First-principles data

| Compound | Symmetry | Functional | Atomic volume [Å3/atom] |
|---|---|---|---|
| AuCl$_{6}$Cs$_{2}$I | I4/mmm | r2SCAN+rVV10 | 33.8 |